First-principles data

Zr4NiCu [P4/mmm, No. 123]
functional: GGA-PBEsol
wavenumber of the lowest-lying optical phonon at the Brillouin zone centre (negative if imaginary): 74.15 cm⁻¹

MgBi2Te4 [R-3m], +3.6% shear strain between [0001] and [1-100]
functional: GFN1-xTB (tight binding)
wavenumber of the lowest-lying optical phonon at the Brillouin zone centre (negative if imaginary): 24.11 cm⁻¹

orthorhombic magnesium silicon nitride, -0.8% (001) biaxial strain
functional: r²SCAN
wavenumber of the lowest-lying optical phonon at the Brillouin zone centre (negative if imaginary): 219.3 cm⁻¹
one-third of the trace of the high-frequency dielectric tensor: 4.061
n_avg (long-wavelength limit, mean over directions): 2.015

HgPb3Sn2Te6 [C2/m, No. 12]
functional: PET-OMAD-S (machine-learned potential)
wavenumber of the lowest-lying optical phonon at the Brillouin zone centre (negative if imaginary): 19.85 cm⁻¹

KAgSe [P4/nmm, No. 129]
functional: PET-OMAD-S (machine-learned potential)
wavenumber of the lowest-lying optical phonon at the Brillouin zone centre (negative if imaginary): 46.54 cm⁻¹

ordered BaGaTa0.5Nb0.5O5 [P-1, No. 2], +2.4% (001) biaxial strain
functional: r²SCAN
wavenumber of the lowest-lying optical phonon at the Brillouin zone centre (negative if imaginary): 62.32 cm⁻¹
one-third of the trace of the high-frequency dielectric tensor: 4.145
n_avg (long-wavelength limit, mean over directions): 2.036

MgInF6 [Fm-3m, No. 225]
functional: PET-MAD-S 1.6 (machine-learned potential)
wavenumber of the lowest-lying optical phonon at the Brillouin zone centre (negative if imaginary): -40.76 cm⁻¹

ordered InP0.625Sb0.375 [Pm, No. 6]
functional: r²SCAN
wavenumber of the lowest-lying optical phonon at the Brillouin zone centre (negative if imaginary): 29.18 cm⁻¹

TiPt2Ag [I4/mmm, No. 139]
functional: HSE
wavenumber of the lowest-lying optical phonon at the Brillouin zone centre (negative if imaginary): 118.5 cm⁻¹

open-framework silicon (Si24), +1.12% shear, axes [010] and [001]
functional: GGA-PBEsol
wavenumber of the lowest-lying optical phonon at the Brillouin zone centre (negative if imaginary): 54.77 cm⁻¹

LiAgSe [Cmme, No. 67]
functional: PET-OMat-S+D3(BJ) (machine-learned potential)
wavenumber of the lowest-lying optical phonon at the Brillouin zone centre (negative if imaginary): 27.92 cm⁻¹

TiIr2Al [Fm-3m, No. 225]
functional: GGA-PBEsol
wavenumber of the lowest-lying optical phonon at the Brillouin zone centre (negative if imaginary): 64.72 cm⁻¹

GdIr2Ga2 [I4/mmm, No. 139], under uniaxial strain of +1% in the [001] direction
functional: GGA-PBEsol
wavenumber of the lowest-lying optical phonon at the Brillouin zone centre (negative if imaginary): 72.77 cm⁻¹

Mg2Pb2SnS5 [R3m, No. 160], at 4 GPa
functional: r²SCAN
wavenumber of the lowest-lying optical phonon at the Brillouin zone centre (negative if imaginary): 40.17 cm⁻¹

Co5Pt [Cmmm, No. 65]
functional: GGA-PBEsol
wavenumber of the lowest-lying optical phonon at the Brillouin zone centre (negative if imaginary): 126.9 cm⁻¹

In4SeS3 [Cm], +0.5% biaxial strain in the (100) plane
functional: r2SCAN+D3(BJ)
wavenumber of the lowest-lying optical phonon at the Brillouin zone centre (negative if imaginary): 45.87 cm⁻¹

CdSc3N [Pm-3m, No. 221]
functional: PET-OMat-S (machine-learned potential)
wavenumber of the lowest-lying optical phonon at the Brillouin zone centre (negative if imaginary): 133.8 cm⁻¹

Ta3ZrW2 [P4/mmm], +2% uniaxial strain along [001]
functional: EAM (force field)
wavenumber of the lowest-lying optical phonon at the Brillouin zone centre (negative if imaginary): 77.79 cm⁻¹

ZrAuZn4 [P6/mmm, No. 191], -0.8% (11-20) biaxial strain
functional: PET-MAD-S 1.6 (machine-learned potential)
wavenumber of the lowest-lying optical phonon at the Brillouin zone centre (negative if imaginary): 66.72 cm⁻¹

CaBeZnTe3 [P3m1]
functional: PET-MAD-S 1.6 (machine-learned potential)
wavenumber of the lowest-lying optical phonon at the Brillouin zone centre (negative if imaginary): 15.95 cm⁻¹

Nb2Cr3Mo [R-3m, No. 166], -0.5% (0001) biaxial strain
functional: PET-OMat-S (machine-learned potential)
wavenumber of the lowest-lying optical phonon at the Brillouin zone centre (negative if imaginary): 151.3 cm⁻¹

TaTiNb4Si4 [P4/m, No. 83], +0.5% (001) biaxial strain
functional: HSE
wavenumber of the lowest-lying optical phonon at the Brillouin zone centre (negative if imaginary): 97.28 cm⁻¹

Sr2BiSbO6 [R-3]
functional: r²SCAN
wavenumber of the lowest-lying optical phonon at the Brillouin zone centre (negative if imaginary): 69.09 cm⁻¹

L12 PtNi3 [Pm-3m, No. 221]
functional: EAM (force field)
wavenumber of the lowest-lying optical phonon at the Brillouin zone centre (negative if imaginary): 153.7 cm⁻¹

SnMoS3Te [P3m1, No. 156], at 4 GPa
functional: rVV10
wavenumber of the lowest-lying optical phonon at the Brillouin zone centre (negative if imaginary): 20.98 cm⁻¹

palmierite-type Ba3P2O8, +6.75% shear, axes [1-100] and [11-20]
functional: r²SCAN
wavenumber of the lowest-lying optical phonon at the Brillouin zone centre (negative if imaginary): 61.00 cm⁻¹
one-third of the trace of the high-frequency dielectric tensor: 3.110
n_avg (long-wavelength limit, mean over directions): 1.763
lab value: unstrained Ba3P2O8 (R-3m): refractive index = 1.645 (at 589 nm, greatest principal value)

Mg2LaAg [F-43m]
functional: optB86b-vdW
wavenumber of the lowest-lying optical phonon at the Brillouin zone centre (negative if imaginary): 90.84 cm⁻¹

Mg3Cd3Se5Te [P3m1], -2.4% uniaxial strain along [0001], other dimensions held
functional: MACE-MPA-0 (machine-learned potential)
wavenumber of the lowest-lying optical phonon at the Brillouin zone centre (negative if imaginary): 22.80 cm⁻¹

PbBrI [R-3m, No. 166]
functional: HSE06+D3
wavenumber of the lowest-lying optical phonon at the Brillouin zone centre (negative if imaginary): 12.59 cm⁻¹

AlB3P2As2 [P3m1, No. 156]
functional: r²SCAN
wavenumber of the lowest-lying optical phonon at the Brillouin zone centre (negative if imaginary): 75.20 cm⁻¹

anti-ThCr2Si2-type Gd2BiO2, +1% (001) biaxial strain
functional: CHGNet 0.3.0 (machine-learned potential)
wavenumber of the lowest-lying optical phonon at the Brillouin zone centre (negative if imaginary): 28.31 cm⁻¹

Sc4NSe3 [Cmmm, No. 65]
functional: MACE-MPA-0 (machine-learned potential)
wavenumber of the lowest-lying optical phonon at the Brillouin zone centre (negative if imaginary): 93.13 cm⁻¹